{"formula": "oxygen interstitial near the heterointerface of an amorphous SiO₂ film on amorphous InGaZnO₄", "case": "3.2 Å into the amorphous InGaZnO4 from interface 2, bonded to 2 In + 1 O at charge +1, bonded to 3 In + 1 Zn at charge -2", "xc": "HSE06 hybrid DFT", "remark": "one site in one model", "net spin moment (charge state 0) [μB]": 0.00, "length of the O atom's shortest bond, to O (charge state 0) [Å]": 1.457, "intrinsic atomic orbital (IAO) charge of the O atom (charge state 0) [e]": -0.50}
{"formula": "an O vacancy with added N near the interface of amorphous Al2O3 on bixbyite In2O3(001)", "case": "0.1 Å into the amorphous Al2O3 from interface 1", "xc": "HSE06 hybrid DFT", "remark": "one site in one model", "net spin moment (charge state -1) [μB]": 0.00, "length of the N atom's shortest bond, to Al (charge state -1) [Å]": 1.811, "intrinsic atomic orbital (IAO) charge of the N atom (charge state -1) [e]": -1.06}
{"formula": "an O vacancy near the interface of amorphous HfO2 on amorphous In3GaZn2O8", "case": "2.5 Å into the amorphous In3GaZn2O8 from interface 1, at a site bonded to 3 In + 1 Zn", "xc": "HSE06 hybrid DFT", "remark": "one site in one model", "net spin moment (charge state +1) [μB]": 1, "shortest distance across the vacancy, Zn-In (charge state +1) [Å]": 2.94, "largest Hirshfeld spin of one atom, on In (charge state +1) [μB]": 0.26}
{"formula": "C interstitial near the SiO₂/4H-SiC(112̄0) interface", "case": "0.9 Å deep in a-SiO₂ from interface 1, coordination 1 C + 2 Si (q = +2), 1 C + 2 Si (q = -2)", "xc": "HSE06 hybrid DFT", "remark": "one site in one model; the defect moves or rebonds away from this site", "net spin moment (charge state -1) [μB]": 1, "length of the C atom's shortest bond, to C (charge state -1) [Å]": 1.544, "intrinsic atomic orbital (IAO) charge of the C atom (charge state -1) [e]": -0.59, "largest Hirshfeld spin of one atom, on C (charge state -1) [μB]": 0.58}
{"formula": "near-interfacial V_O in an amorphous Al₂O₃/InGa₃Zn₂O₈ bilayer, both layers amorphous", "case": "2.8 Å from interface 2 in a-InGa₃Zn₂O₈, coordinated by 3 Ga and 1 Zn", "xc": "HSE06 hybrid DFT", "remark": "one site in one model", "net spin moment (charge state 0) [μB]": 0.00, "shortest distance across the vacancy, Ga-Ga (charge state 0) [Å]": 2.65}
{"formula": "N substituting for the Si atom at a dangling-bond site (three Si back bonds) near the HfO₂/Si(001) interface", "case": "0.6 Å beneath the top (001) surface of Si in contact with HfO₂, interface 1", "xc": "HSE06 hybrid DFT", "remark": "one site in one model", "net spin moment (charge state -1) [μB]": 1, "length of the N atom's shortest bond, to Si (charge state -1) [Å]": 1.834, "intrinsic atomic orbital (IAO) charge of the N atom (charge state -1) [e]": -1.02, "largest Hirshfeld spin of one atom, on Si (charge state -1) [μB]": 0.13}
{"formula": "H_i (intralayer) in free-standing monolayer 2H-WS₂", "xc": "HSE06 hybrid DFT", "remark": "the same atoms are lower as another defect; such sites, shapes and spins missed their lab check", "net spin moment (charge -1) [μB]": 2, "distance from the H atom to its nearest neighbour, W (charge -1) [Å]": 1.87, "Bader charge of the H atom (charge -1) [e]": -0.23}
{"formula": "V_O–S complex near the a-HfO₂/a-InGaZn₄O₇ interface", "case": "d_int = 0.2 Å (in a-HfO₂, from interface #1)", "xc": "HSE06 hybrid DFT", "remark": "one site in one model", "net spin moment (charge state +4) [μB]": 0.00, "length of the S atom's shortest bond, to O (charge state +4) [Å]": 1.574, "intrinsic atomic orbital (IAO) charge of the S atom (charge state +4) [e]": 0.87}